Calculated properties

When a shorted capacitor of polar (Pca21) Hf0.5Zr0.5O2 (001) between O-ended RuO2(100) electrodes (8 cation planes thick, ordered alloy, rutile RuO2 strained to fit the film, abrupt single-domain model, polarization counted from cubic fluorite, with 1/2 O added and 1/2 H added for each outermost cation at its top interface) is calculated with r2SCAN+rVV10 (remark: not checked against measurements; sensitive to spin; such voltages were far off in lab checks, mostly with the wrong sign), the built-in voltage (top electron barrier minus bottom, at zero displacement field) is 1.16 V. We ran r2SCAN+rVV10 on a shorted capacitor of wurtzite Al0.67Sc0.33N (0001) between Mo(110) electrodes (8 cation planes thick, ordered alloy with zigzag chains of the rarer cation, bcc Mo strained to fit the film, single domain, with In in place of all the outermost cations at its top interface) (remark: not checked against measurements; an interface reacted; such voltages were far off in lab checks, mostly with the wrong sign) and found that its built-in voltage (top electron barrier minus bottom, at zero displacement field) is 0.17 V. We ran TASK on r2SCAN+rVV10 geometries on the TiN/o-Hf0.5Zr0.5O2/TiN stack in short circuit ((001)-oriented Pca2_1 film, Ti-terminated (111) electrodes) (8 cation planes thick, ordered alloy, rock-salt TiN strained to fit the film, abrupt single-domain model, polarization counted from cubic fluorite, with 1 O removed for each outermost cation at its top interface) (remark: not checked against measurements; a band edge is near the Fermi level in r2SCAN+rVV10, so carriers may spill into the film; electrons in the film probably pin an interface's barrier; such voltages were far off in lab checks, mostly with the wrong sign) and found that its built-in voltage (top electron barrier minus bottom, at zero displacement field) is -0.13 V. When a ferroelectric Pca2_1 Hf0.5Zr0.5O2(111) film sandwiched between Ru(0001) electrodes under short-circuit conditions (6 cation planes thick, ordered alloy, hcp Ru strained to fit the film, abrupt single-domain model, polarization counted from cubic fluorite, with Mo in place of all the outermost cations and 1 O added for each outermost cation at its top interface) is calculated with RPBE on r2SCAN+rVV10 geometries (remark: not checked against measurements; rough, as the potential in the film isn't linear; such voltages were far off in lab checks, mostly with the wrong sign), the built-in voltage (top electron barrier minus bottom, at zero displacement field) is 0.35 V. When a hexagonal wurtzite Al0.67Sc0.33N(0001) slab between the Ti-terminated (111) surfaces of two TiN electrodes shorted together (8 cation planes thick, ordered alloy with zigzag chains of the rarer cation, rock-salt TiN strained to fit the film, single domain, with Mg in place of all the outermost cations at its top interface) is calculated with LDA on r2SCAN+rVV10 geometries (remark: not checked against measurements; the electrode is strained by up to 5.6%; an interface reacted; such voltages were far off in lab checks, mostly with the wrong sign), the built-in voltage (top electron barrier minus bottom, at zero displacement field) is 0.22 V. We ran PBEsol on r2SCAN+rVV10 geometries on a metal-ferroelectric-metal stack of (111)-oriented Pca2_1 Hf0.5Zr0.5O2 and Ir(111) electrodes at zero bias (6 cation planes thick, ordered alloy, fcc Ir strained to fit the film, abrupt single-domain model, polarization counted from cubic fluorite, with 1 O removed for each outermost cation at its top interface) (remark: not checked against measurements; such voltages were far off in lab checks, mostly with the wrong sign) and found that its built-in voltage (top electron barrier minus bottom, at zero displacement field) is -0.54 V. We ran PBEsol on r2SCAN+rVV10 geometries on a ferroelectric Pca2_1 ZrO2(001) film sandwiched between Mo(110) electrodes under short-circuit conditions (8 cation planes thick, bcc Mo strained to fit the film, abrupt single-domain model, polarization counted from cubic fluorite, with 1/2 O added for each outermost cation at its top interface) (remark: not checked against measurements; such voltages were far off in lab checks, mostly with the wrong sign) and found that its built-in voltage (top electron barrier minus bottom, at zero displacement field) is -0.10 V. We ran TASK on r2SCAN+rVV10 geometries on a shorted capacitor of polar (Pca21) Hf0.5Zr0.5O2 (001) between W(110) electrodes (8 cation planes thick, ordered alloy, bcc W strained to fit the film, abrupt single-domain model, polarization counted from cubic fluorite, with Pt in place of the metal of the electrode's first plane at its top interface) (remark: not checked against measurements; an electrode reconstructed; such voltages were far off in lab checks, mostly with the wrong sign) and found that its built-in voltage (top electron barrier minus bottom, at zero displacement field) is 0.74 V. We ran PBEsol on r2SCAN+rVV10 geometries on a metal-ferroelectric-metal stack of (001)-oriented P4mm PbZr0.5Ti0.5O3 and Cu(001) electrodes at zero bias (16 cation planes thick, ending in (Zr,Ti)O2 below and PbO above, ordered alloy, fcc Cu strained to fit the film, single domain) (remark: not checked against measurements; an interface reacted; a band edge may be pinned at the Fermi level; such voltages were far off in lab checks, mostly with the wrong sign) and found that its built-in voltage (top electron barrier minus bottom, at zero displacement field) is 0.11 V. We ran PBEsol on r2SCAN+rVV10 geometries on a ferroelectric Pca2_1 HfO2(001) film sandwiched between Mo(110) electrodes under short-circuit conditions (8 cation planes thick, bcc Mo strained to fit the film, abrupt single-domain model, polarization counted from cubic fluorite, with 1/2 O added and 1/2 H added for each outermost cation at its top interface) (remark: not checked against measurements; such voltages were far off in lab checks, mostly with the wrong sign) and found that its built-in voltage (top electron barrier minus bottom, at zero displacement field) is -0.25 V.